First-principles data

Calculations on Hf3Ge2 (space group P4/mbm) with GGA-PBEsol yield a density of states within about 0.4 eV of the Fermi level of 0.629 states/eV per atom. With PBE+D3(BJ), we obtain for monoclinic SnZrSe4 (space group P2/m) a density of states within about 0.4 eV of the Fermi level of 0.246 states/eV per atom. With GGA-PBE, we obtain for tin at the aluminum position (Sn_Al) in hexagonal AlTi4C2Sb (space group P-6m2) (1 in 4) a density of states within about 0.4 eV of the Fermi level of 0.501 states/eV per atom. With GGA-PBEsol, we obtain for trigonal NiPdSi (space group P31m) a density of states within about 0.4 eV of the Fermi level of 0.230 states/eV per atom. Calculations on chlorine at the nitrogen position (Cl_N) (next to 3 Ti and 3 V) in trigonal VTiZrN3 (space group P3m1) (16.7% Cl) with rSCAN yield a density of states within about 0.4 eV of the Fermi level of 0.544 states/eV per atom. Calculations on A15 Nb3Pb (space group Pm-3n) with WC yield a density of states within about 0.4 eV of the Fermi level of 1.212 states/eV per atom. With GGA-PBEsol, we obtain for a neutral ruthenium-on-yttrium antisite (Ru_Y) in tetragonal Ru2YSi2 (space group I4/mmm) (25-atom cell) a density of states within about 0.4 eV of the Fermi level of 0.551 states/eV per atom. Calculations on tantalum at the hafnium position (Ta_Hf) (site 1 of 2) in tetragonal Sn2Hf3Ca3C2 (space group P-4m2) (8.33% Ta) with GGA-PBEsol yield a density of states within about 0.4 eV of the Fermi level of 0.478 states/eV per atom. Calculations on a neutral molybdenum vacancy (V_Mo) in AlB2-type MoB2 (24-atom cell) with GGA-PBEsol yield a density of states within about 0.4 eV of the Fermi level of 0.446 states/eV per atom. Calculations on orthorhombic FeTaP (space group Pnma) with GGA-PBEsol yield a density of states within about 0.4 eV of the Fermi level of 0.411 states/eV per atom. Calculations on lead at the zirconium position (Pb_Zr) (next to 2 C and 4 N) in cubic Zr4CN3 (space group Pm-3m) (25% Pb) with PW91 yield a density of states within about 0.4 eV of the Fermi level of 0.311 states/eV per atom. With GGA-PBEsol, we obtain for palladium at the copper position (Pd_Cu) in cubic CuBe2 (space group Fd-3m) (25% Pd) a density of states within about 0.4 eV of the Fermi level of 0.184 states/eV per atom.